Formula  Case  Method  Distance from the Li atom to its nearest neighbour, Se (charge -1) [Å]  Displacement of the Li atom from the lattice site (charge -1) [Å]
orthorhombic germanium monoselenide  Li on the Ge site (LiGe)  r2SCAN+rVV10  2.51  0.14